Calculated properties

According to DFT-r2SCAN, an additional iridium atom in the amorphous Na2Si2O5 matrix (in the +2 charge state, mean over the most stable site of each cell) (remark: this method missed its lab check; a learned potential made the glass) has a shortest Ir–X distance (X = any atom) of 1.98 angstrom.
According to DFT-r2SCAN, Ir on Si's site at the 90° Shockley partial in Si (Fd-3m) (Burgers vector 1/6⟨112⟩, line along ⟨110⟩, glide plane (111), core structure: glide set, with the double-period reconstruction, one defect per 15.4 Å of line) has a nearest-neighbour distance of Ir in the bulk, charge state +1 of 2.32 angstrom and a net charge on the iridium atom from Löwdin population analysis, for the bulk defect with total charge +1 of 0.17 e.
According to DFT-r2SCAN, a single Ir impurity atom in a borosilicate glass of composition four B to 15 Si (in the 0 charge state, mean over the most stable site of each cell) (remark: this method missed its lab check; the glass is a bond-switching model) has a shortest Ir–X distance (X = any atom) of 1.88 angstrom.